Simulation summary

MgZr2Pt2 in P4/mbm, no. 127
functional: r2SCAN meta-GGA
hyperbolic spectral bandwidth Δ(ħω): 0.00 eV
average imaginary part of the interband relative permittivity (800–2500 nm): 45

Na3PaNp2S6 in C2/m, no. 12
functional: r2SCAN meta-GGA
Pa 6d partial density of states at the Fermi level per eV per Pa atom: 0.43
Pa 5f partial density of states at the Fermi level per eV per Pa atom: 1.92
Np 6d partial density of states at the Fermi level per eV per Np atom: 0.58
Np 5f partial density of states at the Fermi level per eV per Np atom: 0.44
S 3p partial density of states at the Fermi level per eV per S atom: 0.052

AgPd4O8 in R-3m, no. 166
functional: HSE06 hybrid DFT
calculated bandgap energy: 0.00 eV

strontium hexafluoroplumbate(IV) (SrPbF6) in Fm-3m, no. 225
functional: HSE06 hybrid DFT
calculated bandgap energy: 6.04 eV

TlNpH2Br8 in P-1, no. 2
functional: r2SCAN+rVV10
electron effective mass me* (12° off the b-axis): 14 mₑ
me* at 2° from [111]: 22 mₑ

SrLaAgSe3 in Cmcm, no. 63
functional: r2SCAN+rVV10
mean Bader basin volume V_Bader of Ag: 20.9 Å³
mean Bader basin volume V_Bader of Sr: 20.1 Å³
mean Bader basin volume V_Bader of La: 21.4 Å³
mean Bader basin volume V_Bader of Se: 33.6 Å³

Sc3IrAg in Cmcm, no. 63
functional: r2SCAN meta-GGA
distance between the nearest scandium and silver atoms: 2.84 Å
distance between the nearest scandium and iridium atoms: 2.85 Å

LaAsTe in P4/nmm, no. 129
functional: r2SCAN+rVV10
CIELAB lightness: 57
a* (CIELAB colour): 19
CIELAB b* (+ yellow, − blue): -3
CIELAB chroma C*: 19

LaYPdAu in F-43m, no. 216
functional: r2SCAN meta-GGA
average net Bader charge per La atom: 1.44 e
average net Bader charge per Y atom: 1.68 e
average net Bader charge per Pd atom: -1.49 e
average net Bader charge per Au atom: -1.63 e

Mg4SnSi in R-3m
functional: r2SCAN meta-GGA
energy above hull (E_hull): 20 meV atom⁻¹
cohesive energy: 2.67 eV/atom
D_calc: 2.88 g/cc
spin-orbit-corrected formation energy per atom: -0.212 eV/atom

Ba3Sc2F12 in P4/mbm, no. 127
functional: r2SCAN meta-GGA
valence-band separation Ev1 − Ev2: 0.00 eV

C6H14Cl2FeNO5 in P-1, no. 2
functional: r2SCAN+SOC
magnetocrystalline anisotropy coefficient: 0.15 MJ/m³
magnetic anisotropy energy (MAE): 0.27 meV per magnetic atom

RbKPtC2 in P3m1, no. 156
functional: r2SCAN meta-GGA
formation energy: -0.17 eV/atom

K2NpSbO6 in Fm-3m, no. 225
functional: r2SCAN meta-GGA
distance between the nearest antimony and oxygen atoms: 1.99 Å
distance between the nearest neptunium and oxygen atoms: 2.14 Å
distance between the nearest potassium and oxygen atoms: 2.92 Å

CsTlAgCl3 in P21/m, no. 11
functional: r2SCAN+rVV10
electric field gradient Vzz at Cs: -2.68 ×10²¹ V/m²
Cs-site field-gradient asymmetry parameter: 0.18
magnitude of CQ(Cs): 0.222 MHz
position of the highest-frequency peak in the cesium NQR spectrum: 0.048 MHz
electric field gradient Vzz at Tl: -4.77 ×10²¹ V/m²
Tl-site field-gradient asymmetry parameter: 0.12

K2VCl4F2 in C2/m
functional: r2SCAN+U+rVV10 shifted to the HSE06 gap
threshold energy for direct absorption of 1 per micrometer: 3.64 eV
calculated onset–gap separation (E_onset − E_gap): 0.63 eV
threshold energy for direct absorption of 10 per micrometer: 3.95 eV
589 nm absorption coefficient due to k-conserving transitions: 0.00 per μm
photovoltaic efficiency limit of a 0.5 μm film from direct optical transitions: 0.9 %

YScPtAg in P4mm
functional: r2SCAN meta-GGA
bulk resistivity times mean free path along the axis where the product is largest: 10.6 ×10⁻¹⁶ Ω m²

RaThSb2 in R-3m, no. 166
functional: r2SCAN+rVV10
electric field gradient Vzz at Ra: -10.5 ×10²¹ V/m²
Ra-site field-gradient asymmetry parameter: 0.00
electric field gradient Vzz at Th: 2.59 ×10²¹ V/m²
Th-site field-gradient asymmetry parameter: 0.00
magnitude of CQ(Th): 195 MHz
position of the highest-frequency peak in the thorium NQR spectrum: 58.4 MHz

LaRuZn2 in C2/c, no. 15
functional: r2SCAN meta-GGA
intraband plasma frequency: 3.41 eV
RMS Fermi velocity: 3.97 ×10⁵ m/s
resistivity–mean free path product (ρλ): 18.4 ×10⁻¹⁶ Ω m²
lowest plasma frequency ωp: 2.60 eV
largest intraband plasma frequency: 4.41 eV
ρ0λ along the best axis: 11.9 ×10⁻¹⁶ Ω m²

CdInBr2F in P21/m, no. 11
functional: r2SCAN+rVV10
electric field gradient Vzz at Cd: 2.87 ×10²¹ V/m²
Cd-site field-gradient asymmetry parameter: 0.47
electric field gradient Vzz at In: -6.45 ×10²¹ V/m²
In-site field-gradient asymmetry parameter: 0.43
magnitude of CQ(In): 120 MHz
position of the highest-frequency peak in the indium NQR spectrum: 19.8 MHz

Mn2CoNi in P4/mmm, no. 123
functional: r2SCAN meta-GGA
mean Bader basin volume V_Bader of Mn: 10.9 Å³
mean Bader basin volume V_Bader of Co: 12.7 Å³
mean Bader basin volume V_Bader of Ni: 13.4 Å³

BiFeO3 in Pm
functional: r2SCAN+U
electron effective mass: 0.41 mₑ

AgGaGe2O6 in C2/c
functional: r2SCAN meta-GGA
single-crystal elastic constant C46: 5.6 GPa

Y4Sb2PTe in P2/m
functional: r2SCAN+rVV10
hyperbolic spectral bandwidth Δ(ħω): 0.00 eV
average imaginary part of the interband relative permittivity (800–2500 nm): 3.0